Simulation summary

Crystal & System & Functional & Remark & Reverse reaction barrier with respect to separately adsorbed products [eV] \\
\hline
HCOOH(ads) → CHOH(ads) + O(ads) on Ru(0001) at a Cl precoverage of 5.9 nm⁻² & cell cross-section 1.02 nm^2 & r2SCAN+rVV10//rev-vdW-DF2 & the same calculation in rev-vdW-DF2 missed its lab check on clean surfaces' barriers; an adsorbed state may be short-lived & 0.95 \\